{"formula": "F₅SrTi", "sg": "No. 15", "case": "gap: HSE06, wavelength: 589, thickness: 500", "xc": "r²SCAN with independent particles and HSE06's gap, at 589 nm", "refractive index at 589 nm, if that lies below the direct gap": 1.44, "birefringence at 589 nm, if that lies below the direct gap": 0.038}
{"formula": "Bi₃Ho₂Li₃", "sg": "No. 166", "xc": "DFT-PBE", "remark": "4f moments left out", "net magnetic moment [μB/atom]": 0.00}
{"formula": "CdO₃Po", "sg": "No. 9", "xc": "r²SCAN+rVV10", "shear modulus [GPa]": 19.9, "Young's modulus [GPa]": 54.5}
{"formula": "C₂FeN₂", "sg": "No. 162", "xc": "DFT (LDA)", "remark": "the magnetic order is undecided", "largest atomic moment [μB]": 3.15, "magnetisation [T]": 0.00, "size of the spin polarisation at Fermi level [%]": 0.0, "lead of parallel spins over the best other order [meV per magnetic atom]": -2}
{"formula": "gadolinium metaborate", "sg": "No. 4", "xc": "DFT-r2SCAN", "formation energy [eV/atom]": -2.93}
{"formula": "Mn₄N₃", "sg": "No. 221", "xc": "DFT-r2SCAN", "volume [Å³/atom]": 10.1}
{"formula": "MnCr2N2", "sg": "I4/mmm", "xc": "DFT-r2SCAN", "net magnetic moment [μB/atom]": 0.00}
{"formula": "Fe₅O₈Zn", "sg": "No. 160", "xc": "r²SCAN+U", "volume [Å³/atom]": 10.8}
{"formula": "AsPrTeTh", "sg": "No. 123", "xc": "r²SCAN+rVV10", "shear modulus [GPa]": 34.5, "Young's modulus [GPa]": 91.1}
{"formula": "Os₂SnTa₇", "sg": "No. 166", "xc": "DFT-r2SCAN", "shear modulus [GPa]": 101, "Young's modulus [GPa]": 266}
{"formula": "Cr₂MgMn₂Se₆", "sg": "No. 148", "xc": "DFT-r2SCAN", "formation energy [eV/atom]": -0.95}
{"formula": "Hg₂NiO₆W", "sg": "No. 146", "xc": "r²SCAN+U", "largest atomic moment [μB]": 1.68, "magnetisation [T]": 0.08, "lead of parallel spins over the best other order [meV per magnetic atom]": 3}
{"formula": "Sn₇Ti₁₀", "sg": "No. 162", "xc": "DFT-r2SCAN", "net magnetic moment [μB/atom]": 0.00}
{"formula": "Cl₆MgSc₂", "sg": "No. 43", "xc": "a study of an altermagnet's splitting in HSE06 (with r²SCAN's k-mesh correction)", "mean altermagnetic splitting in HSE06 [eV]": 0.122}
{"formula": "CuGeSc", "sg": "No. 160", "xc": "DFT-r2SCAN", "bulk modulus [GPa]": 109}
{"formula": "PbBiF5", "sg": "P4/nmm", "xc": "r²SCAN+rVV10", "formation energy [eV/atom]": -2.59}